Simulation summary

Formula & Space group & Method & Remark & Formation enthalpy [eV atom⁻¹] \\
\hline
Zr2YGe4 & Immm, No. 71 & PET-OMAD-S (machine-learned potential) & - & -0.8 \\
Pt4MgCa2Ge3 & P-4m2, No. 115 & revTPSS & - & -0.8 \\
Ti2AlAuO6 & P4/mmm, No. 123 & MACE-MPA-0 (machine-learned potential) & - & -2.0 \\
Rh2Ru2WNb & Imm2, No. 44 & DFT (PBEsol) & - & 0.1 \\
InSbTe2 & R3m, No. 160 & r²SCAN+rVV10 & - & -0.2 \\
AlCo2Mo & Fm-3m, No. 225 & DFT (PBEsol) & - & -0.2 \\
MnZr2 & I4/mmm, No. 139 & RPA@PBEsol & doubtful: it includes the strain energy of another functional's geometry & 0.0 \\
Ta2NaCsO6 & Amm2, No. 38 & SevenNet-0 (machine-learned potential) & - & -2.5 \\
CaPt2ZnSn & P4/nmm & AM05 & - & -0.7 \\
GePoTe & P21/m & HSE06 hybrid DFT & doubtful: it includes the strain energy of another functional's geometry & 0.1 \\
Li4Sc2Al2Se3S5 & P1 & r2SCAN meta-GGA & doubtful: it includes the strain energy of another functional's geometry & -1.6 \\
Pb2Cd2STe3 & C2/m & MACE-MPA-0 (machine-learned potential) & - & -0.4 \\
SrMg2Ir4Si4 & I-42m & vdW-DF-cx & doubtful: it includes the strain energy of another functional's geometry & -0.7 \\
ZrBi2Li2O4Se2 & I4/mmm, No. 139 & MACE-MPA-0 (machine-learned potential) & doubtful: it includes the strain energy of another functional's geometry & -1.7 \\
Cu7V & Fm-3m, No. 225 & optB86b-vdW & doubtful: it includes the strain energy of another functional's geometry & 0.2 \\
Mg5ZnSe3Te3 & P3m1 & PET-MAD-S 1.6 (machine-learned potential) & - & -1.2 \\